Calculated properties

ZrAl2Ge (Pmma) / r²SCAN / formation energy per atom -0.4 eV/atom
orthorhombic Gd2TiO5 / HSE06 / formation energy per atom -3.5 eV/atom